Computed values

With HSE, we obtain for Zn-site Cu (Cu_Zn) in N1 Y3 Zn1 in No. 62 (1 out of 8) (remark: doubtful: the average over energy may be far from the value at the Fermi level itself, and can even change the other way) an average DOS within approximately ±0.4 eV of the Fermi level of 0.274 states/eV per atom.
Calculations on neutral Mn on the Au site (Mn_Au) (14-fold site) in Au3 Mn2 in No. 69 (30 atoms per supercell) with GGA-PBEsol yield an average DOS within approximately ±0.4 eV of the Fermi level of 0.563 states/eV per atom, a spin polarisation in the vicinity of the Fermi level of -9.88 %, a net magnetic moment of the simulation cell (spin only) of 4.317 μ_B and a largest on-site spin moment of 3.907 μ_B.
With SOGGA, we obtain for a (110) slab of Al1 W1 in No. 129 (11.5 Å thin film) an average DOS within approximately ±0.2 eV of the Fermi level of 0.465 states/eV per atom.
Calculations on a sheet of S3 Se5 Sn2 V2 with r²SCAN yield a work function of 5.95 eV.
Calculations on the (010) surface of La2Fe2Al2C in C2/m (10.5 Å film) with BEEF-vdW yield a work function of 3.75 eV.
Calculations on Ag1 Cu6 Ir1 in No. 123 with r²SCAN yield an average DOS within approximately ±0.4 eV of the Fermi level of 0.563 states/eV per atom.
With TASK, we obtain for the (110) surface of Ir3Zn7 in C2/m (14.7 Å film) a work function of 4.10 eV.
With r2SCAN+SOC, we obtain for a (10-10) slab of In1 Pd2 Ti1 in No. 194 (3.8 Å thin film) a work function of 4.43 eV.
Calculations on a (11-20) slab of La1 Mg1 Pd2 in No. 166 (9.0 Å thin film) with optB88-vdW yield an average DOS within approximately ±0.2 eV of the Fermi level of 0.608 states/eV per atom.
Calculations on a neutral vacancy on the Ge sublattice (V_Ge) (5-fold site) in Ge3 La2 Pd4 Si1 in No. 115 (30 atoms per supercell) with r²SCAN yield a mean outward displacement of first-shell atoms from the defect site of 0.078 Å and a maximum change in position of a host atom of 0.105 Å.
Calculations on Ag-site Mn (Mn_Ag) in Ag1 O2 Sr1 in No. 123 (1 out of 8) with GGA-PBEsol yield a substitution energy of -3.12 eV.
With MGGAC, we obtain for Pb substituting for Ga in Pt5GaP in P4/mmm (1 in 4) an average DOS within approximately ±0.4 eV of the Fermi level of 0.219 states/eV per atom.
With r²SCAN, we obtain for Ni-site Li (Li_Ni) in Fe1 Ni1 Zr4 in No. 97 (1 out of 4) an average DOS within approximately ±0.4 eV of the Fermi level of 1.090 states/eV per atom.
With GGA-PBEsol, we obtain for P1 S4 Sc4 in No. 87 an average DOS within approximately ±0.2 eV of the Fermi level of 0.258 states/eV per atom, a Voigt–Reuss–Hill shear modulus of 54.94 GPa, a VRH-averaged elastic modulus E of 134.6 GPa, a c11 of 172.9 GPa, a c12 of 27.67 GPa and a c13 of 32.02 GPa.
Calculations on Te-site Ta (Ta_Te) in α-TeO2 (1 out of 8) with r²SCAN yield a c-axis lattice parameter of 7.123 Å and a mean dopant–neighbour distance over the 4 closest atoms of 1.985 Å.
With GGA-PBEsol, we obtain for a (10-11) slab of Co7 Ti6 in No. 166 (8.1 Å thin film) a work function of 3.99 eV.
With r²SCAN, we obtain for Mg-site Ca (Ca_Mg) (next to 1 Al, 4 Cu and 8 Mg) in Al1 Cu1 Mg2 in No. 99 (1 out of 16) an average DOS within approximately ±0.4 eV of the Fermi level of 0.325 states/eV per atom.
With HSE, we obtain for a (11-20) slab of O1 Zn1 in No. 160 (9.7 Å thin film) an ionization potential (IP) of 6.87 eV. In the lab, O1 Zn1 (P63mc) shows an ionisation energy of 7.82 eV (photothreshold).
Calculations on Cr1 Nb1 Ni14 in No. 123 with r²SCAN yield an average DOS within approximately ±0.4 eV of the Fermi level of 1.102 states/eV per atom, a spin polarisation in the vicinity of the Fermi level of -41.98 % and a largest on-site spin moment of 2.589 μ_B.
Calculations on a sheet of Pt1 S1 Se1 in No. 166 (thickness of 4 layers) with HSE06+D3 yield a computed minimum vertical band gap of 1.710 eV.
With r²SCAN, we obtain for a neutral vacancy on the B sublattice (V_B) in B1 N3 Zr4 in No. 221 (32-atom cell, chemical potentials of the pure elements) a formation enthalpy of 0.81 eV.
Calculations on Bi-site As (As_Bi) in Bi1 Hg1 P1 Sr2 in No. 2 (1 out of 6) with rev-vdW-DF2 (remark: doubtful: it includes the strain energy of another functional's geometry) yield a substitution energy of -0.23 eV.
With r²SCAN, we obtain for a neutral V vacancy in TiVO3 in R32 (40-atom cell) (remark: not the ground state) a mean outward displacement of first-shell atoms from the defect site of 0.124 Å and a maximum change in position of a host atom of 0.179 Å.
Calculations on a neutral Al vacancy (site 4 of 4) in Ca3LaAl8 in R3m (48-atom cell) with r2SCAN+SOC yield an average DOS within approximately ±0.4 eV of the Fermi level of 0.480 states/eV per atom.
With GGA-PBEsol, we obtain for Al2 Ce1 Ge2 in No. 164 a mean atomic volume of 21.1 Å³/atom.
Calculations on a neutral Ir vacancy (6-fold site) in Y3Ir7B2 in C2/m (36-atom cell) with vdW-DF-C09 yield an average DOS within approximately ±0.4 eV of the Fermi level of 0.714 states/eV per atom.
Calculations on a (11-20) slab of As1 Ga1 Ra1 in No. 156 (13.1 Å thin film) with HSE yield an ionization potential (IP) of 3.03 eV.
With r2SCAN+SOC, we obtain for K-site Cs (Cs_K) in Bi2 K1 Mg2 Rb1 in No. 99 (1 out of 4) a computed largest gap near E_F of 0.296 eV and a computed energy gap between occupied and unoccupied states of 0.296 eV.
With DD-RSH-CAM, we obtain for P substituting for O in AlVO4 in F-43m (1 in 16) a computed energy gap between occupied and unoccupied states of 4.728 eV, a net magnetic moment of the simulation cell (spin only) of 1 μ_B and a largest on-site spin moment of 0.596 μ_B.
With HISS, we obtain for a (101) slab of La3 N6 Ta2 in No. 139 (4.0 Å thin film) a computed electronic band gap of 0.00 eV.
Calculations on the (110) surface of W3MoCr2 in P4/mmm (4.3 Å film) with BLYP yield a work function of 3.90 eV.
With PBE0, we obtain for Br-site Cl (Cl_Br) (next to 2 Mg and 1 Ni) in Br6 Mg2 Ni1 in No. 12 (1 out of 18) (remark: doubtful) a computed largest gap near E_F of 4.343 eV.